{"formula": "amorphous InGaZnO4 of low density (5.53 g/cm³)", "case": "In atom (neighbours O at 2.06, 2.14, 2.21 and 2.63 Å; H at 1.69 Å; nearest metal In at 3.17 Å; 1.69 Å from the defect) at an O vacancy holding two H (charge 0; as two H on metals; the missing O was bonded to 1 In, 1 Ga and 1 Zn; nearest metals Zn at 2.6 Å, In at 2.6 Å, Ga at 2.7 Å, Zn at 2.9 Å and Zn at 3.2 Å)", "xc": "HSE06 ΔSCF on r2SCAN geometries", "remark": "not checked against measurements; a learned potential made the glass", "core-level In 3d binding-energy shift (relative to its element's mean in the defect-free film) [eV]": 0.03}
{"formula": "In2O3 in the amorphous state", "case": "In atom (neighbours O at 2.05, 2.13, 2.16, 2.17 and 2.37 Å; H at 1.93 Å; nearest metal In at 3.03 Å; 1.93 Å from the defect) at interstitial H (charge -1; as H on metal; nearest metals In at 1.9 Å, In at 2.0 Å, In at 2.9 Å, In at 3.0 Å and In at 3.2 Å)", "xc": "LAK ΔSCF on r2SCAN geometries", "remark": "not checked against measurements; a learned potential made the glass; usually not the lowest form at this charge; without the cell's charged background, about 0.2 eV higher per unit of positive charge", "core-level In 3d binding-energy shift (relative to its element's mean in the defect-free film) [eV]": -0.57}
{"formula": "a-InGaZnO (In:Ga:Zn = 2:1:2)", "case": "metal with a share of the trapped electrons at an O vacancy (charge 0)", "xc": "LAK ΔSCF on r2SCAN geometries", "remark": "not checked against measurements; a learned potential made the glass; some sites may ionize in a larger cell", "core-level In 3d binding-energy shift (relative to its element's mean in the defect-free film, mean over 12 sites where that is In) [eV]": -0.33, "core-level In 3d binding-energy shift (relative to its element's mean in the defect-free film, lowest of 12 sites where that is In) [eV]": -0.72, "core-level In 3d binding-energy shift (relative to its element's mean in the defect-free film, highest of 12 sites where that is In) [eV]": -0.06, "scatter (1σ) of the core-level In 3d binding-energy shift (over 12 sites where that is In) [eV]": 0.24, "core-level In 3d binding-energy shift (relative to its element's mean in the defect-free film, mean over the 7 sites where it's bonded to 4 O) [eV]": -0.26, "core-level In 3d binding-energy shift (relative to its element's mean in the defect-free film, mean over the 3 sites where it's bonded to 5 O) [eV]": -0.29}
{"formula": "a-InGaZnO (In:Ga:Zn = 2:1:1)", "case": "In atom (neighbours O at 2.05, 2.06, 2.25 and 2.47 Å; H at 1.79 Å; nearest metal In at 3.05 Å; 1.79 Å from the defect) at an O vacancy holding two H (charge 0; as two H on metals; the missing O was bonded to 4 In; nearest metals In at 1.9 Å, In at 2.4 Å, In at 2.6 Å, In at 3.5 Å and In at 3.6 Å)", "xc": "LAK ΔSCF on r2SCAN geometries", "remark": "not checked against measurements; a learned potential made the glass; includes a lasting rearrangement of the glass", "core-level In 3d binding-energy shift (relative to its element's mean in the defect-free film) [eV]": 0.64}
{"formula": "amorphous ternary oxide containing indium and gallium in a mole ratio of 1 to 1", "case": "metal with a share of the trapped electrons at interstitial H (charge -1; with two electrons trapped on metals)", "xc": "LAK ΔSCF on r2SCAN geometries", "remark": "not checked against measurements; a learned potential made the glass; without the cell's charged background, about 0.2 eV higher per unit of positive charge; some sites may ionize in a larger cell; some sites aren't minima in HSE06; most sites include a lasting rearrangement of the glass; most sites are probably less stable than at charge +1", "core-level In 3d binding-energy shift (relative to its element's mean in the defect-free film, mean over 23 sites where that is In) [eV]": -0.55, "core-level In 3d binding-energy shift (relative to its element's mean in the defect-free film, lowest of 23 sites where that is In) [eV]": -1.04, "core-level In 3d binding-energy shift (relative to its element's mean in the defect-free film, highest of 23 sites where that is In) [eV]": -0.09, "core-level In 3d binding-energy shift (relative to its element's mean in the defect-free film, mean over the 5 sites where it's bonded to 3 O) [eV]": -0.66, "core-level In 3d binding-energy shift (relative to its element's mean in the defect-free film, mean over the 9 sites where it's bonded to 4 O) [eV]": -0.53, "core-level In 3d binding-energy shift (relative to its element's mean in the defect-free film, mean over the 8 sites where it's bonded to 5 O) [eV]": -0.52}
{"formula": "a-InGaZnO (In:Ga:Zn = 1:3:2)", "case": "In atom (neighbours O at 2.08, 2.10, 2.11, 2.16, 2.25 and 2.28 Å; nearest metal In at 3.08 Å), defect-free quenched configuration #3", "xc": "HSE06 ΔSCF on r2SCAN geometries", "remark": "not checked against measurements; a learned potential made the glass", "core-level In 3d binding-energy shift (relative to its element's mean in the defect-free film) [eV]": -0.51}
{"formula": "amorphous ternary oxide containing indium and zinc in a mole ratio of 1 to 1", "case": "metal atom (of those within 4 Å) whose 1s level changes most at interstitial H (charge +1)", "xc": "r2SCAN ΔSCF", "remark": "not checked against measurements; a learned potential made the glass; without the cell's charged background, about 0.2 eV higher per unit of positive charge; most sites include a lasting rearrangement of the glass", "core-level In 3d binding-energy shift (relative to its element's mean in the defect-free film, mean over 8 sites where that is In) [eV]": 0.16, "core-level In 3d binding-energy shift (relative to its element's mean in the defect-free film, lowest of 8 sites where that is In) [eV]": 0.01, "core-level In 3d binding-energy shift (relative to its element's mean in the defect-free film, highest of 8 sites where that is In) [eV]": 0.40, "core-level In 3d binding-energy shift (relative to its element's mean in the defect-free film, mean over the 4 sites where it's bonded to 5 O) [eV]": 0.17, "core-level In 3d binding-energy shift (relative to its element's mean in the defect-free film, mean over the 4 sites where it's bonded to 6 O) [eV]": 0.15}
{"formula": "a-InGaZnO (In:Ga:Zn = 4:1:1)", "case": "In atom (with a share of the trapped electrons; neighbours O at 2.15, 2.15, 2.22 and 2.30 Å; nearest metal In at 2.98 Å; 1.91 Å from the defect) at an O vacancy (charge 0; the missing O was bonded to 4 In; nearest metals In at 1.7 Å, In at 1.9 Å, In at 2.4 Å, In at 2.7 Å and In at 3.5 Å)", "xc": "LAK ΔSCF on r2SCAN geometries", "remark": "not checked against measurements; a learned potential made the glass", "core-level In 3d binding-energy shift (relative to its element's mean in the defect-free film) [eV]": -0.26}
{"formula": "a-InGaZnO (In:Ga:Zn = 5:1:3)", "case": "metal atom (of those within 4 Å) whose 1s level changes most at interstitial H (charge +1)", "xc": "r2SCAN ΔSCF", "remark": "not checked against measurements; a learned potential made the glass; without the cell's charged background, about 0.2 eV higher per unit of positive charge; some sites include a lasting rearrangement of the glass", "core-level In 3d binding-energy shift (relative to its element's mean in the defect-free film, mean over 8 sites where that is In) [eV]": 0.28, "core-level In 3d binding-energy shift (relative to its element's mean in the defect-free film, lowest of 8 sites where that is In) [eV]": -0.13, "core-level In 3d binding-energy shift (relative to its element's mean in the defect-free film, highest of 8 sites where that is In) [eV]": 0.78, "core-level In 3d binding-energy shift (relative to its element's mean in the defect-free film, mean over the 5 sites where it's bonded to 5 O) [eV]": 0.31, "core-level In 3d binding-energy shift (relative to its element's mean in the defect-free film, mean over the 3 sites where it's bonded to 6 O) [eV]": 0.22}
{"formula": "amorphous ternary oxide containing indium and gallium in a mole ratio of 3 to 1", "case": "In atom (with a share of the trapped electrons; neighbours O at 2.07, 2.15, 2.16 and 2.19 Å; nearest metal In at 2.87 Å; 2.19 Å from the defect) at an O vacancy (charge 0; the missing O was bonded to 4 In; nearest metals In at 1.8 Å, In at 2.2 Å, In at 2.3 Å, In at 2.4 Å and Ga at 3.6 Å)", "xc": "HSE06 ΔSCF on r2SCAN geometries", "remark": "not checked against measurements; a learned potential made the glass", "core-level In 3d binding-energy shift (relative to its element's mean in the defect-free film) [eV]": -0.31}
{"formula": "amorphous ternary oxide containing indium and zinc in a mole ratio of 5 to 1", "case": "In atom (neighbours O at 2.03, 2.09, 2.10, 2.13 and 2.32 Å; nearest metal In at 3.10 Å; 2.57 Å from the defect) at interstitial H (charge +1; as a hydroxyl; nearest metals In at 2.6 Å, In at 2.7 Å, In at 2.9 Å, In at 3.0 Å and In at 3.2 Å)", "xc": "r2SCAN ΔSCF", "remark": "not checked against measurements; a learned potential made the glass; without the cell's charged background, about 0.2 eV higher per unit of positive charge", "core-level In 3d binding-energy shift (relative to its element's mean in the defect-free film) [eV]": 0.22}
{"formula": "amorphous In-Ga-Zn oxide (In:Ga:Zn = 1:1:4)", "case": "In atom (with a share of the trapped electrons; neighbours O at 2.06, 2.21, 2.29 and 2.31 Å; nearest metal Zn at 2.61 Å; 2.68 Å from the defect) at interstitial H (charge -1; as a hydroxyl; nearest metals Zn at 2.4 Å, Zn at 2.6 Å, Zn at 2.6 Å, Ga at 2.7 Å and In at 2.7 Å)", "xc": "HSE06 ΔSCF on r2SCAN geometries", "remark": "not checked against measurements; a learned potential made the glass; the structure isn't a minimum in HSE06; it may ionize in a larger cell; metals trap two of the electrons, and in HSE06 such forms are almost never as stable as charge +1; without the cell's charged background, about 0.2 eV higher per unit of positive charge", "core-level In 3d binding-energy shift (relative to its element's mean in the defect-free film) [eV]": -0.96}
{"formula": "amorphous In-Ga-Zn oxide (In:Ga:Zn = 3:1:1)", "case": "In atom (neighbours O at 2.05, 2.09, 2.23, 2.23, 2.27 and 2.47 Å; nearest metal Ga at 3.23 Å), defect-free, quenched sample 4", "xc": "r2SCAN ΔSCF", "remark": "not checked against measurements; a learned potential made the glass", "core-level In 3d binding-energy shift (relative to its element's mean in the defect-free film) [eV]": -0.07}
{"formula": "amorphous In-Ga-Zn oxide (In:Ga:Zn = 3:1:2)", "case": "In atom (neighbours O at 2.09, 2.12, 2.15, 2.20 and 2.32 Å; nearest metal Zn at 2.86 Å; 3.5 Å from the defect) at interstitial H (charge +1; as a hydroxyl; nearest metals Zn at 2.3 Å, Zn at 2.5 Å, Zn at 2.5 Å, In at 2.6 Å and In at 2.7 Å)", "xc": "HSE06 ΔSCF on r2SCAN geometries", "remark": "not checked against measurements; a learned potential made the glass; without the cell's charged background, about 0.2 eV higher per unit of positive charge", "core-level In 3d binding-energy shift (relative to its element's mean in the defect-free film) [eV]": 0.25}
{"formula": "amorphous SiO2 on amorphous InGaZnO4", "case": "In atom (bonded to 5 O at 2.00 to 2.34 Å; 3.4 Å from the defect's centre; 0.6 Å into the amorphous SiO2 from the interface) at an O vacancy (charge +2; 1.3 Å into the amorphous InGaZnO4 from the interface) in a stack", "xc": "HSE06 ΔSCF", "remark": "atoms' shifts narrowly missed their lab check; one small model of the interface; includes a wider rearrangement of the stack; atoms move off their sites; not converged with the cell's size", "core-level In 3d binding-energy shift (relative to the same atom without the defect) [eV]": 1.43}
{"formula": "a-InGaZnO (In:Ga:Zn = 10:1:1)", "case": "In atom (with a share of the trapped electrons; neighbours O at 2.03, 2.15, 2.16 and 2.29 Å; nearest metal In at 3.01 Å; 1.93 Å from the defect) at an O vacancy (charge 0; the missing O was bonded to 4 In; nearest metals In at 1.9 Å, In at 2.1 Å, In at 2.3 Å, In at 2.3 Å and In at 3.4 Å)", "xc": "LAK ΔSCF on r2SCAN geometries", "remark": "not checked against measurements; a learned potential made the glass", "core-level In 3d binding-energy shift (relative to its element's mean in the defect-free film) [eV]": -0.37}
{"formula": "amorphous In-Ga-Zn oxide (In:Ga:Zn = 4:2:3)", "case": "In atom (with a share of the trapped electrons; neighbours O at 2.08, 2.20, 2.34 and 2.37 Å; nearest metal In at 2.94 Å; 1.63 Å from the defect) at an O vacancy (charge 0; the missing O was bonded to 3 In; nearest metals In at 1.6 Å, In at 2.0 Å, In at 2.2 Å, Ga at 3.0 Å and Zn at 3.2 Å)", "xc": "LAK ΔSCF on r2SCAN geometries", "remark": "not checked against measurements; a learned potential made the glass", "core-level In 3d binding-energy shift (relative to its element's mean in the defect-free film) [eV]": -0.42}
{"formula": "a-HfO2/a-In2O3 stack", "case": "In atom (bonded to 7 O at 2.20 to 2.40 Å; 4.6 Å into the amorphous In2O3 from the interface) in a stack", "xc": "PBEsol ΔSCF on HSE06 geometries", "remark": "atoms' shifts narrowly missed their lab check; one small model of the interface", "core-level In 3d binding-energy shift (relative to the mean line inside the amorphous In2O3) [eV]": -0.02, "initial-state part of the In 3d shift (relative to the mean line inside the amorphous In2O3) [eV]": -0.03, "final-state (screening) part of the In 3d shift (relative to the mean line inside the amorphous In2O3) [eV]": 0.01}
{"formula": "amorphous ternary oxide containing indium and zinc in a mole ratio of 1 to 3", "case": "In atom (with a share of the trapped electrons; neighbours O at 2.13, 2.24 and 2.26 Å; nearest metal Zn at 2.66 Å; 2.48 Å from the defect) at interstitial H (charge -1; as a hydroxyl; nearest metals Zn at 2.4 Å, Zn at 2.4 Å, In at 2.5 Å, In at 2.6 Å and Zn at 3.4 Å)", "xc": "r2SCAN ΔSCF", "remark": "not checked against measurements; a learned potential made the glass; it may ionize in a larger cell; metals trap two of the electrons, and in HSE06 such forms are almost never as stable as charge +1; without the cell's charged background, about 0.2 eV higher per unit of positive charge", "core-level In 3d binding-energy shift (relative to its element's mean in the defect-free film) [eV]": -0.57}